Relaxed structures from a DFT study of Ru at the coincidence interface of Cu(111) with O-terminated α-Al2O3(0001)

They can include metastable forms and reference structures, such as a clean host or a free molecule. Learned potentials proposed many of the starting structures, and made any amorphous part.

A periodic cell (Al32Cu89O60Ru, net moment 0.5 μB), relaxed in r2SCAN with the first 33 atoms held:
182
Lattice="8.8491 2.1896 0 -6.3208 6.5688 0 -5.0566 1.4597 24.2337" pbc="T T T"
Al -5.668 4.018 20.464
Al -1.266 5.081 20.464
Al -8.868 7.306 20.464
Al -4.425 8.388 20.479
Al -0.605 2.545 20.688
Al 3.775 3.622 20.688
Al -3.803 5.859 20.688
Al 0.632 6.928 20.709
O 2.323 3.228 21.606
O -3.418 7.313 21.606
O -5.859 8.053 21.606
O -2.062 2.115 21.668
O -4.718 2.909 21.668
O -0.275 4.017 21.669
O -2.702 4.812 21.668
O -5.242 5.409 21.669
O -1.436 9.169 21.669
O 1.787 5.976 21.751
O -7.97 6.215 21.751
O -0.77 6.404 21.751
Cu -3.16 3.279 22.769
Cu 0.541 5.309 23.058
Cu -6.769 5.469 23.058
Cu -0.724 7.817 23.058
Cu -5.756 3.238 23.263
Cu -1.898 5.547 23.263
Cu -8.148 7.62 23.263
Cu -0.692 3.242 23.363
Cu 1.855 3.245 23.362
Cu -4.363 5.435 23.363
Cu -5.639 7.639 23.362
Cu -10.747 7.728 23.363
Cu -3.169 7.71 23.362
Cu -3.159 3.287 0.869
Cu 0.628 1.141 1.047
Cu 3.127 1.072 1.052
Cu -0.652 3.292 1.057
Cu 1.938 3.272 1.053
Cu 4.441 3.302 1.056
Cu 6.925 3.303 1.064
Cu -1.895 5.444 1.065
Cu -4.416 5.458 1.059
Cu 0.651 5.472 1.138
Cu 3.191 5.494 1.063
Cu -0.644 7.656 1.138
Cu 1.895 7.681 1.136
Cu -0.635 0.396 3.138
Cu -1.904 2.584 3.101
Cu 0.641 2.582 3.102
Cu 3.18 2.553 3.109
Cu 5.699 2.571 3.147
Cu -3.167 4.735 3.103
Cu 1.925 4.749 3.14
Cu -0.635 4.758 3.144
Cu 4.45 4.754 3.101
Cu -4.44 6.943 3.107
Cu -1.911 6.929 3.141
Cu 3.168 6.936 3.143
Cu 0.636 6.946 3.182
Cu 1.904 1.845 5.15
Cu 4.449 1.844 5.186
Cu -0.621 1.86 5.171
Cu -4.416 4.015 5.196
Cu -1.899 4.043 5.193
Cu 0.637 4.039 5.176
Cu 3.188 4.023 5.181
Cu 5.716 4.041 5.197
Cu -5.685 6.208 5.178
Cu -3.17 6.217 5.176
Cu -0.635 6.23 5.209
Cu 1.906 6.207 5.209
Cu 0.653 8.419 5.214
Cu 0.654 1.092 7.192
Cu -0.641 3.317 7.246
Cu 1.889 3.313 7.202
Cu -4.42 5.477 7.247
Cu -3.137 7.721 7.201
Cu -1.853 1.116 7.276
Cu -3.143 3.314 7.281
Cu 4.467 3.323 7.258
Cu -1.91 5.537 7.267
Cu 0.611 5.498 7.263
Cu 3.161 5.474 7.274
Cu -0.597 7.71 7.274
Cu 1.918 7.651 7.266
Cu 0.601 2.485 9.218
Cu 3.123 2.697 9.243
Cu -4.304 6.992 9.228
Cu -3.165 4.798 9.341
Cu 1.801 4.761 9.308
Cu 4.411 4.811 9.341
Cu -6.832 6.858 9.307
Cu -1.863 7.102 9.321
Cu -1.902 2.506 9.353
Cu 5.724 2.619 9.361
Cu -5.645 4.731 9.366
Ru -0.711 4.765 9.401
Cu 0.654 6.973 9.377
Cu -1.055 1.18 11.415
Cu 5.329 3.979 11.412
Cu -4.237 4.266 11.427
Cu 2.885 4.599 11.39
Cu 0.477 5.494 11.445
Cu -2.394 6.107 11.403
Cu 2.07 7.44 11.441
Cu -0.491 7.901 11.429
Cu 0.871 3.112 11.454
Cu -1.762 3.62 11.476
Cu -5.017 6.899 11.451
Cu -2.839 8.569 11.45
O 0.419 1.575 12.784
O -2.038 2.151 12.841
O 2.429 3.206 12.782
O -0.3 3.958 12.829
O -2.751 4.81 12.845
O 4.154 5.043 12.834
O -5.194 5.402 12.816
O 1.694 5.934 12.835
O -0.747 6.49 12.792
O -3.475 7.21 12.775
O 0.961 8.345 12.81
O -1.467 9.193 12.826
Al -5.69 3.996 13.832
Al -1.261 5.107 13.827
Al -8.847 7.284 13.833
Al -4.424 8.377 13.807
Al -0.63 2.55 14.061
Al 3.799 3.631 14.053
Al -3.796 5.818 14.052
Al 0.634 6.924 14.056
O -3.524 1.731 15.047
O 0.908 2.831 15.029
O -1.643 3.731 15.049
O -4.312 4.356 15.045
O 2.78 4.816 15.041
O -6.685 5.017 15.049
O 0.114 5.457 15.047
O -2.26 6.12 15.037
O -4.809 7.011 15.023
O -7.467 7.642 15.04
O -0.376 8.104 15.047
O -3.045 8.729 15.024
Al -3.159 3.273 15.928
Al 1.264 4.369 15.928
Al -6.318 6.556 15.928
Al -1.894 7.654 15.928
Al -5.69 4.003 16.394
Al -1.264 5.102 16.392
Al -8.846 7.288 16.395
Al -4.423 8.384 16.381
O 2.242 3.361 17.238
O -2.773 4.627 17.249
O -3.257 7.313 17.237
O -5.935 7.909 17.236
O -2.183 2.265 17.25
O -4.523 2.935 17.25
O -0.099 4.035 17.25
O -5.347 5.546 17.25
O 1.652 5.723 17.261
O -7.685 6.219 17.261
O -0.918 6.642 17.26
O -1.504 9.003 17.25
Al -0.628 2.545 18.126
Al 3.791 3.639 18.126
Al -3.793 5.834 18.126
Al 0.632 6.925 18.14
Al -3.16 3.277 18.587
Al 1.268 4.369 18.594
Al -6.32 6.565 18.594
Al -1.9 7.654 18.594
O 0.749 2.864 19.43
O -4.757 6.87 19.43
O -2.944 8.857 19.43
O -3.677 1.782 19.46
O -1.606 3.578 19.46
O -4.197 4.473 19.46
O 2.821 4.694 19.457
O -6.837 5.073 19.488
O 0.233 5.564 19.488
O -2.396 6.147 19.457
O -7.377 7.749 19.457
O -0.349 7.954 19.488

A periodic cell (Al32Cu89O60Ru, net moment 2.7 μB), relaxed in r2SCAN with the first 33 atoms held:
182
Lattice="8.8491 2.1896 0 -6.3208 6.5688 0 -5.0566 1.4597 24.2337" pbc="T T T"
Al -5.668 4.018 20.464
Al -1.266 5.081 20.464
Al -8.868 7.306 20.464
Al -4.425 8.388 20.479
Al -0.605 2.545 20.688
Al 3.775 3.622 20.688
Al -3.803 5.859 20.688
Al 0.632 6.928 20.709
O 2.323 3.228 21.606
O -3.418 7.313 21.606
O -5.859 8.053 21.606
O -2.062 2.115 21.668
O -4.718 2.909 21.668
O -0.275 4.017 21.669
O -2.702 4.812 21.668
O -5.242 5.409 21.669
O -1.436 9.169 21.669
O 1.787 5.976 21.751
O -7.97 6.215 21.751
O -0.77 6.404 21.751
Cu -3.16 3.279 22.769
Cu 0.541 5.309 23.058
Cu -6.769 5.469 23.058
Cu -0.724 7.817 23.058
Cu -5.756 3.238 23.263
Cu -1.898 5.547 23.263
Cu -8.148 7.62 23.263
Cu -0.692 3.242 23.363
Cu 1.855 3.245 23.362
Cu -4.363 5.435 23.363
Cu -5.639 7.639 23.362
Cu -10.747 7.728 23.363
Cu -3.169 7.71 23.362
Cu -3.154 3.28 0.867
Cu 0.632 1.133 1.05
Cu 3.133 1.063 1.053
Cu -0.646 3.285 1.059
Cu 1.941 3.263 1.05
Cu 4.444 3.294 1.057
Cu 6.929 3.295 1.065
Cu -4.415 5.449 1.058
Cu -1.89 5.436 1.064
Cu 0.653 5.463 1.137
Cu 3.195 5.486 1.061
Cu -0.641 7.647 1.137
Cu 1.898 7.676 1.137
Cu -0.625 0.384 3.141
Cu 3.186 2.538 3.106
Cu -1.893 2.568 3.1
Cu 0.649 2.567 3.107
Cu 5.706 2.553 3.146
Cu -3.16 4.721 3.1
Cu -0.627 4.743 3.146
Cu 1.931 4.734 3.138
Cu 4.462 4.74 3.096
Cu -4.429 6.925 3.107
Cu -1.9 6.911 3.143
Cu 3.172 6.918 3.142
Cu 0.644 6.931 3.182
Cu -0.606 1.837 5.179
Cu 1.919 1.82 5.153
Cu 4.457 1.822 5.183
Cu -4.404 3.991 5.189
Cu -1.886 4.022 5.193
Cu 0.647 4.02 5.18
Cu 3.197 4 5.174
Cu 5.732 4.017 5.187
Cu -5.669 6.183 5.176
Cu -3.157 6.191 5.178
Cu -0.623 6.207 5.215
Cu 1.917 6.184 5.21
Cu 0.668 8.397 5.213
Cu 0.675 1.047 7.199
Cu 1.899 3.282 7.208
Cu 4.492 3.298 7.237
Cu -3.119 7.682 7.205
Cu -1.829 1.089 7.275
Cu -3.129 3.282 7.268
Cu -0.623 3.299 7.255
Cu -4.396 5.433 7.251
Cu 3.176 5.442 7.266
Cu -1.889 5.505 7.273
Cu 0.623 5.478 7.264
Cu 1.934 7.618 7.267
Cu -0.583 7.689 7.27
Cu 3.188 2.661 9.22
Cu -4.249 6.9 9.246
Ru 0.629 2.434 9.33
Cu -1.906 2.501 9.339
Cu -3.076 4.745 9.345
Cu 1.804 4.742 9.301
Cu 4.423 4.786 9.334
Cu -6.836 6.788 9.323
Cu -1.815 7.065 9.319
Cu 5.75 2.607 9.363
Cu -5.619 4.689 9.369
Cu -0.669 4.74 9.356
Cu 0.652 6.931 9.369
Cu -1.047 1.226 11.395
Cu -1.722 3.699 11.426
Cu 5.341 4.023 11.424
Cu -4.212 4.29 11.422
Cu 2.873 4.667 11.39
Cu 0.36 5.493 11.41
Cu -2.429 6.137 11.401
Cu 2.049 7.418 11.425
Cu -0.516 7.908 11.431
Cu -5.051 6.922 11.45
Cu -2.875 8.595 11.456
Cu 0.916 3.16 11.575
O 0.416 1.582 12.812
O -2.034 2.155 12.833
O 4.851 2.639 12.809
O 2.432 3.221 12.824
O -2.748 4.813 12.829
O 4.155 5.055 12.834
O -5.193 5.415 12.8
O 1.692 5.931 12.795
O -0.763 6.503 12.8
O -3.483 7.227 12.795
O 0.958 8.348 12.789
O -0.3 3.971 12.857
Al -5.697 4.006 13.818
Al -1.27 5.118 13.835
Al -8.845 7.288 13.82
Al -4.422 8.381 13.833
Al -3.803 5.827 14.047
Al 0.629 6.928 14.04
Al -0.641 2.556 14.07
Al 3.801 3.642 14.06
O -3.522 1.738 15.042
O 0.9 2.835 15.043
O -4.317 4.363 15.038
O 2.774 4.828 15.039
O -6.69 5.025 15.033
O 0.111 5.468 15.047
O -2.268 6.124 15.038
O -4.811 7.014 15.035
O -7.472 7.645 15.041
O -0.381 8.11 15.036
O -3.045 8.739 15.04
O -1.65 3.739 15.053
Al -3.165 3.28 15.928
Al 1.26 4.376 15.929
Al -6.322 6.559 15.928
Al -1.894 7.659 15.929
Al -5.693 4.006 16.387
Al -1.267 5.105 16.395
Al -8.848 7.293 16.39
Al -4.426 8.389 16.394
O -2.186 2.268 17.249
O -4.526 2.939 17.247
O 2.24 3.368 17.242
O -5.351 5.547 17.248
O -3.258 7.316 17.242
O -5.939 7.911 17.241
O -1.504 9.007 17.25
O -0.102 4.04 17.253
O -2.777 4.63 17.25
O 1.65 5.728 17.258
O -7.689 6.221 17.258
O -0.92 6.646 17.259
Al -0.631 2.549 18.127
Al 3.791 3.642 18.126
Al -3.797 5.836 18.126
Al 0.631 6.928 18.139
Al -3.161 3.279 18.585
Al 1.268 4.371 18.595
Al -6.322 6.567 18.594
Al -1.901 7.656 18.595
O 0.748 2.865 19.431
O -4.759 6.871 19.43
O -2.945 8.858 19.43
O -3.678 1.784 19.46
O -1.608 3.579 19.46
O -4.198 4.474 19.46
O 2.821 4.696 19.457
O -6.838 5.074 19.488
O 0.233 5.565 19.488
O -2.397 6.148 19.458
O -7.379 7.75 19.457
O -0.35 7.955 19.488

A periodic cell (Al32Cu90O60Ru, net moment 0.3 μB), relaxed in r2SCAN with the first 33 atoms held:
183
Lattice="8.8491 2.1896 0 -6.3208 6.5688 0 -5.0566 1.4597 24.2337" pbc="T T T"
Al -5.668 4.018 20.464
Al -1.266 5.081 20.464
Al -8.868 7.306 20.464
Al -4.425 8.388 20.479
Al -0.605 2.545 20.688
Al 3.775 3.622 20.688
Al -3.803 5.859 20.688
Al 0.632 6.928 20.709
O 2.323 3.228 21.606
O -3.418 7.313 21.606
O -5.859 8.053 21.606
O -2.062 2.115 21.668
O -4.718 2.909 21.668
O -0.275 4.017 21.669
O -2.702 4.812 21.668
O -5.242 5.409 21.669
O -1.436 9.169 21.669
O 1.787 5.976 21.751
O -7.97 6.215 21.751
O -0.77 6.404 21.751
Cu -3.16 3.279 22.769
Cu 0.541 5.309 23.058
Cu -6.769 5.469 23.058
Cu -0.724 7.817 23.058
Cu -5.756 3.238 23.263
Cu -1.898 5.547 23.263
Cu -8.148 7.62 23.263
Cu -0.692 3.242 23.363
Cu 1.855 3.245 23.362
Cu -4.363 5.435 23.363
Cu -5.639 7.639 23.362
Cu -10.747 7.728 23.363
Cu -3.169 7.71 23.362
Cu -3.139 3.278 0.847
Cu 0.651 1.133 1.032
Cu 3.147 1.061 1.041
Cu -0.632 3.28 1.044
Cu 1.958 3.258 1.031
Cu 4.459 3.292 1.039
Cu 6.942 3.293 1.049
Cu -4.398 5.449 1.042
Cu -1.875 5.431 1.047
Cu 3.212 5.488 1.042
Cu 0.671 5.46 1.117
Cu -0.626 7.644 1.12
Cu 1.913 7.673 1.118
Cu -0.596 0.376 3.103
Cu 3.214 2.535 3.08
Cu 5.734 2.547 3.109
Cu -1.866 2.562 3.064
Cu 0.684 2.558 3.075
Cu -3.127 4.714 3.063
Cu -0.592 4.735 3.106
Cu 1.965 4.731 3.1
Cu 4.49 4.739 3.057
Cu -4.396 6.924 3.083
Cu -1.869 6.905 3.11
Cu 0.674 6.921 3.141
Cu 3.205 6.923 3.108
Cu -0.565 1.819 5.12
Cu 1.966 1.814 5.13
Cu 4.49 1.812 5.135
Cu -4.361 3.994 5.133
Cu -1.835 4.008 5.131
Cu 0.706 4.001 5.123
Cu 3.237 4.007 5.126
Cu 5.764 4.006 5.128
Cu -5.618 6.197 5.135
Cu -3.098 6.18 5.131
Cu -0.571 6.186 5.16
Cu 1.969 6.192 5.154
Cu 0.701 8.38 5.153
Cu -0.535 3.265 7.146
Cu -1.804 1.07 7.176
Cu 0.719 1.082 7.178
Cu -3.077 3.27 7.171
Cu 1.99 3.28 7.175
Cu 4.499 3.286 7.163
Cu 0.74 5.437 7.173
Cu -4.32 5.45 7.173
Cu -1.803 5.459 7.211
Cu 3.241 5.463 7.21
Cu -3.062 7.643 7.173
Cu -0.565 7.65 7.184
Cu 2.008 7.67 7.18
Cu 0.76 6.911 9.117
Cu 3.262 2.512 9.21
Cu -1.752 2.559 9.16
Cu 0.768 2.551 9.201
Cu 5.717 2.572 9.187
Cu -0.477 4.67 9.197
Cu -5.525 4.769 9.231
Cu -4.321 6.896 9.183
Cu -3.036 4.701 9.254
Cu 4.532 4.747 9.262
Cu -6.835 6.932 9.308
Cu -1.797 6.915 9.323
Cu 2.039 4.696 9.353
Cu -2.838 1.884 11.149
Cu -0.336 6.032 11.097
Cu 2.101 6.359 11.127
Cu -4.349 8.28 11.138
Cu 0.498 8.315 11.066
Cu -0.469 2.096 11.225
Cu -3.295 6.058 11.243
Cu -1.765 4.077 11.302
Cu -4.288 3.945 11.4
Ru 3.64 3.669 11.454
Cu 1.147 4.206 11.768
Cu -6.112 6.465 11.794
Cu -1.816 7.807 11.804
O 0.447 1.556 12.833
O -2.013 2.16 12.816
O -0.366 3.96 12.815
O -2.764 4.835 12.805
O -5.122 5.29 12.813
O -3.482 7.253 12.818
O 4.756 2.743 12.874
O 2.399 3.269 12.927
O 4.086 4.984 12.897
O 1.624 5.886 12.894
O -7.867 6.163 12.874
O -0.803 6.565 12.866
Al -1.296 5.127 13.823
Al -8.833 7.332 13.809
Al -5.756 3.979 13.854
Al -4.427 8.357 13.862
Al 0.609 6.948 14.037
Al -0.649 2.56 14.051
Al -3.811 5.8 14.053
Al 3.782 3.654 14.246
O 0.894 2.84 15.039
O -1.659 3.742 15.047
O -4.334 4.338 15.049
O -4.82 6.998 15.044
O -0.412 8.137 15.031
O -3.513 1.749 15.085
O 2.753 4.833 15.122
O -6.707 5.025 15.061
O 0.088 5.471 15.054
O -2.29 6.119 15.055
O -7.476 7.662 15.056
O -3.065 8.726 15.093
Al -6.336 6.561 15.935
Al -3.162 3.294 15.951
Al 1.223 4.379 15.957
Al -1.895 7.646 15.953
Al -5.706 4.01 16.42
Al -1.277 5.108 16.39
Al -8.852 7.298 16.398
Al -4.434 8.384 16.421
O -5.947 7.912 17.249
O -2.19 2.272 17.264
O -4.53 2.942 17.268
O 2.225 3.366 17.261
O -0.116 4.041 17.259
O -2.781 4.633 17.257
O -5.357 5.551 17.262
O 1.635 5.729 17.281
O -7.697 6.222 17.264
O -0.926 6.646 17.264
O -3.264 7.313 17.26
O -1.509 9.008 17.262
Al -0.637 2.55 18.134
Al 3.784 3.642 18.136
Al -3.8 5.834 18.136
Al 0.622 6.932 18.148
Al -3.164 3.277 18.597
Al 1.263 4.375 18.608
Al -6.326 6.567 18.602
Al -1.907 7.657 18.606
O 0.744 2.865 19.433
O -4.761 6.871 19.434
O -2.949 8.859 19.435
O -3.68 1.782 19.465
O -1.61 3.579 19.464
O -4.199 4.475 19.463
O 2.818 4.696 19.463
O -6.84 5.075 19.491
O 0.227 5.567 19.493
O -2.398 6.147 19.461
O -7.382 7.751 19.46
O -0.352 7.955 19.49

A periodic cell (Al32Cu89O60Ru, net moment 1.7 μB), relaxed in r2SCAN with the first 33 atoms held:
182
Lattice="8.8491 2.1896 0 -6.3208 6.5688 0 -5.0566 1.4597 24.2337" pbc="T T T"
Al -5.668 4.018 20.464
Al -1.266 5.081 20.464
Al -8.868 7.306 20.464
Al -4.425 8.388 20.479
Al -0.605 2.545 20.688
Al 3.775 3.622 20.688
Al -3.803 5.859 20.688
Al 0.632 6.928 20.709
O 2.323 3.228 21.606
O -3.418 7.313 21.606
O -5.859 8.053 21.606
O -2.062 2.115 21.668
O -4.718 2.909 21.668
O -0.275 4.017 21.669
O -2.702 4.812 21.668
O -5.242 5.409 21.669
O -1.436 9.169 21.669
O 1.787 5.976 21.751
O -7.97 6.215 21.751
O -0.77 6.404 21.751
Cu -3.16 3.279 22.769
Cu 0.541 5.309 23.058
Cu -6.769 5.469 23.058
Cu -0.724 7.817 23.058
Cu -5.756 3.238 23.263
Cu -1.898 5.547 23.263
Cu -8.148 7.62 23.263
Cu -0.692 3.242 23.363
Cu 1.855 3.245 23.362
Cu -4.363 5.435 23.363
Cu -5.639 7.639 23.362
Cu -10.747 7.728 23.363
Cu -3.169 7.71 23.362
Cu -3.154 3.274 0.863
Cu 0.632 1.127 1.047
Cu 3.13 1.057 1.047
Cu 1.942 3.254 1.043
Cu -0.648 3.279 1.054
Cu 4.445 3.289 1.053
Cu 6.928 3.289 1.062
Cu -4.413 5.442 1.052
Cu -1.89 5.429 1.059
Cu 0.654 5.458 1.131
Cu 3.196 5.48 1.058
Cu -0.64 7.642 1.135
Cu 1.899 7.669 1.133
Cu -0.624 0.37 3.132
Cu 3.187 2.526 3.097
Cu 5.706 2.542 3.142
Cu -1.893 2.557 3.095
Cu 0.649 2.554 3.096
Cu -3.158 4.708 3.092
Cu -0.626 4.732 3.134
Cu 1.933 4.719 3.125
Cu 4.464 4.729 3.09
Cu -4.429 6.909 3.099
Cu -1.904 6.902 3.133
Cu 3.177 6.907 3.136
Cu 0.645 6.917 3.173
Cu 1.92 1.796 5.133
Cu -0.605 1.814 5.166
Cu 4.456 1.806 5.177
Cu -4.396 3.975 5.185
Cu -1.883 4.004 5.181
Cu 0.648 3.999 5.158
Cu 3.205 3.984 5.156
Cu 5.734 3.998 5.186
Cu -5.67 6.161 5.169
Cu -3.155 6.173 5.173
Cu -0.629 6.194 5.194
Cu 1.92 6.165 5.191
Cu 0.668 8.377 5.202
Cu 0.685 1.021 7.18
Cu -0.614 3.258 7.221
Cu 1.915 3.254 7.161
Cu 4.488 3.275 7.237
Cu -4.393 5.414 7.248
Cu 3.182 5.425 7.244
Cu 0.619 5.456 7.22
Cu -3.115 7.659 7.202
Cu -1.826 1.06 7.267
Cu -3.117 3.252 7.268
Cu -1.881 5.473 7.263
Cu 1.936 7.596 7.253
Cu -0.58 7.666 7.255
Cu 0.67 2.397 9.169
Cu 3.158 2.639 9.224
Cu 1.782 4.696 9.223
Cu -4.247 6.889 9.249
Cu -1.85 2.465 9.327
Cu -5.63 4.674 9.349
Cu -3.072 4.711 9.324
Cu -0.654 4.657 9.308
Cu 4.418 4.771 9.333
Cu -6.808 6.803 9.299
Cu -1.803 7.035 9.298
Cu 5.751 2.588 9.358
Cu 0.655 6.91 9.352
Cu -1.116 1.164 11.372
Cu 0.675 3.062 11.374
Cu -1.828 3.689 11.403
Cu 5.306 3.983 11.409
Cu -4.253 4.349 11.399
Cu 0.205 5.472 11.366
Cu -2.492 6.144 11.355
Cu -5.071 6.936 11.444
Cu 2.028 7.421 11.41
Cu -0.526 7.894 11.435
Ru 2.713 4.663 11.473
Cu -2.87 8.599 11.465
O 1.776 5.877 12.696
O 0.414 1.6 12.784
O -2.05 2.148 12.815
O 2.455 3.256 12.786
O -0.293 3.979 12.827
O -2.762 4.829 12.821
O -5.196 5.425 12.843
O -0.725 6.503 12.83
O -3.482 7.26 12.792
O 0.98 8.305 12.831
O 4.117 5.044 12.857
O -1.471 9.203 12.862
Al -1.274 5.11 13.813
Al -8.833 7.291 13.817
Al -4.448 8.387 13.817
Al -5.674 4.043 13.867
Al -0.644 2.564 14.033
Al -3.796 5.844 14.036
Al 3.83 3.629 14.112
Al 0.587 6.953 14.091
O 0.901 2.846 15.019
O -1.648 3.742 15.039
O 2.771 4.83 15.037
O -6.708 5.016 15.038
O 0.119 5.465 15.039
O -2.262 6.129 15.033
O -4.815 7.021 15.031
O -7.467 7.653 15.031
O -3.06 8.739 15.036
O -3.511 1.751 15.059
O -4.311 4.372 15.055
O -0.39 8.127 15.064
Al -3.154 3.29 15.938
Al 1.257 4.375 15.932
Al -6.326 6.566 15.925
Al -1.905 7.66 15.939
Al -5.692 4.005 16.413
Al -1.267 5.109 16.387
Al -8.849 7.3 16.397
Al -4.432 8.389 16.389
O 2.239 3.369 17.235
O -0.103 4.041 17.245
O -2.774 4.634 17.248
O -5.352 5.553 17.245
O -3.262 7.318 17.238
O -5.942 7.916 17.235
O -2.183 2.274 17.252
O -4.524 2.938 17.251
O 1.647 5.729 17.26
O -7.688 6.223 17.255
O -0.921 6.648 17.256
O -1.509 9.01 17.251
Al -0.63 2.552 18.128
Al 3.788 3.642 18.131
Al -3.796 5.838 18.128
Al 0.628 6.931 18.142
Al -3.16 3.279 18.592
Al 1.265 4.373 18.598
Al -6.323 6.57 18.596
Al -1.902 7.657 18.599
O 0.748 2.866 19.425
O -4.758 6.872 19.425
O -2.948 8.859 19.427
O -3.678 1.783 19.458
O -1.606 3.581 19.457
O -4.199 4.476 19.455
O 2.821 4.697 19.453
O -6.838 5.074 19.483
O 0.23 5.567 19.483
O -2.397 6.148 19.453
O -7.38 7.753 19.453
O -0.349 7.956 19.483

A periodic cell (Al32Cu89O60Ru, net moment 1.5 μB), relaxed in r2SCAN with the first 33 atoms held:
182
Lattice="8.8491 2.1896 0 -6.3208 6.5688 0 -5.0566 1.4597 24.2337" pbc="T T T"
Al -5.668 4.018 20.464
Al -1.266 5.081 20.464
Al -8.868 7.306 20.464
Al -4.425 8.388 20.479
Al -0.605 2.545 20.688
Al 3.775 3.622 20.688
Al -3.803 5.859 20.688
Al 0.632 6.928 20.709
O 2.323 3.228 21.606
O -3.418 7.313 21.606
O -5.859 8.053 21.606
O -2.062 2.115 21.668
O -4.718 2.909 21.668
O -0.275 4.017 21.669
O -2.702 4.812 21.668
O -5.242 5.409 21.669
O -1.436 9.169 21.669
O 1.787 5.976 21.751
O -7.97 6.215 21.751
O -0.77 6.404 21.751
Cu -3.16 3.279 22.769
Cu 0.541 5.309 23.058
Cu -6.769 5.469 23.058
Cu -0.724 7.817 23.058
Cu -5.756 3.238 23.263
Cu -1.898 5.547 23.263
Cu -8.148 7.62 23.263
Cu -0.692 3.242 23.363
Cu 1.855 3.245 23.362
Cu -4.363 5.435 23.363
Cu -5.639 7.639 23.362
Cu -10.747 7.728 23.363
Cu -3.169 7.71 23.362
Cu -3.159 3.287 0.869
Cu 0.628 1.141 1.047
Cu 3.127 1.072 1.052
Cu -0.652 3.292 1.057
Cu 1.938 3.272 1.053
Cu 4.441 3.302 1.056
Cu 6.925 3.303 1.064
Cu -1.895 5.444 1.065
Cu -4.416 5.458 1.059
Cu 0.651 5.472 1.138
Cu 3.191 5.494 1.063
Cu -0.644 7.656 1.138
Cu 1.895 7.681 1.136
Cu -0.635 0.396 3.138
Cu -1.904 2.584 3.101
Cu 0.641 2.582 3.102
Cu 3.18 2.553 3.109
Cu 5.699 2.571 3.147
Cu -3.167 4.735 3.103
Cu 1.925 4.749 3.14
Cu -0.635 4.758 3.144
Cu 4.45 4.754 3.101
Cu -4.44 6.943 3.107
Cu -1.911 6.929 3.141
Cu 3.168 6.936 3.143
Cu 0.636 6.946 3.182
Cu 1.904 1.845 5.15
Cu 4.449 1.844 5.186
Cu -0.621 1.86 5.171
Cu -4.416 4.015 5.196
Cu -1.899 4.043 5.193
Cu 0.637 4.039 5.176
Cu 3.188 4.023 5.181
Cu 5.716 4.041 5.197
Cu -5.685 6.208 5.178
Cu -3.17 6.217 5.176
Cu -0.635 6.23 5.209
Cu 1.906 6.207 5.209
Cu 0.653 8.419 5.214
Cu 0.654 1.092 7.192
Cu -0.641 3.317 7.246
Cu 1.889 3.313 7.202
Cu -4.42 5.477 7.247
Cu -3.137 7.721 7.201
Cu -1.853 1.116 7.276
Cu -3.143 3.314 7.281
Cu 4.467 3.323 7.258
Cu -1.91 5.537 7.267
Cu 0.611 5.498 7.263
Cu 3.161 5.474 7.274
Cu -0.597 7.71 7.274
Cu 1.918 7.651 7.266
Cu 0.601 2.485 9.218
Cu 3.123 2.697 9.243
Cu -4.304 6.992 9.228
Cu -3.165 4.798 9.341
Cu 1.801 4.761 9.308
Cu 4.411 4.811 9.341
Cu -6.832 6.858 9.307
Cu -1.863 7.102 9.321
Cu -1.902 2.506 9.353
Cu 5.724 2.619 9.361
Cu -5.645 4.731 9.366
Ru -0.711 4.765 9.401
Cu 0.654 6.973 9.377
Cu -1.055 1.18 11.415
Cu 5.329 3.979 11.412
Cu -4.237 4.266 11.427
Cu 2.885 4.599 11.39
Cu 0.477 5.494 11.445
Cu -2.394 6.107 11.403
Cu 2.07 7.44 11.441
Cu -0.491 7.901 11.429
Cu 0.871 3.112 11.454
Cu -1.762 3.62 11.476
Cu -5.017 6.899 11.451
Cu -2.839 8.569 11.45
O 0.419 1.575 12.784
O -2.038 2.151 12.841
O 2.429 3.206 12.782
O -0.3 3.958 12.829
O -2.751 4.81 12.845
O 4.154 5.043 12.834
O -5.194 5.402 12.816
O 1.694 5.934 12.835
O -0.747 6.49 12.792
O -3.475 7.21 12.775
O 0.961 8.345 12.81
O -1.467 9.193 12.826
Al -5.69 3.996 13.832
Al -1.261 5.107 13.827
Al -8.847 7.284 13.833
Al -4.424 8.377 13.807
Al -0.63 2.55 14.061
Al 3.799 3.631 14.053
Al -3.796 5.818 14.052
Al 0.634 6.924 14.056
O -3.524 1.731 15.047
O 0.908 2.831 15.029
O -1.643 3.731 15.049
O -4.312 4.356 15.045
O 2.78 4.816 15.041
O -6.685 5.017 15.049
O 0.114 5.457 15.047
O -2.26 6.12 15.037
O -4.809 7.011 15.023
O -7.467 7.642 15.04
O -0.376 8.104 15.047
O -3.045 8.729 15.024
Al -3.159 3.273 15.928
Al 1.264 4.369 15.928
Al -6.318 6.556 15.928
Al -1.894 7.654 15.928
Al -5.69 4.003 16.394
Al -1.264 5.102 16.392
Al -8.846 7.288 16.395
Al -4.423 8.384 16.381
O 2.242 3.361 17.238
O -2.773 4.627 17.249
O -3.257 7.313 17.237
O -5.935 7.909 17.236
O -2.183 2.265 17.25
O -4.523 2.935 17.25
O -0.099 4.035 17.25
O -5.347 5.546 17.25
O 1.652 5.723 17.261
O -7.685 6.219 17.261
O -0.918 6.642 17.26
O -1.504 9.003 17.25
Al -0.628 2.545 18.126
Al 3.791 3.639 18.126
Al -3.793 5.834 18.126
Al 0.632 6.925 18.14
Al -3.16 3.277 18.587
Al 1.268 4.369 18.594
Al -6.32 6.565 18.594
Al -1.9 7.654 18.594
O 0.749 2.864 19.43
O -4.757 6.87 19.43
O -2.944 8.857 19.43
O -3.677 1.782 19.46
O -1.606 3.578 19.46
O -4.197 4.473 19.46
O 2.821 4.694 19.457
O -6.837 5.073 19.488
O 0.233 5.564 19.488
O -2.396 6.147 19.457
O -7.377 7.749 19.457
O -0.349 7.954 19.488
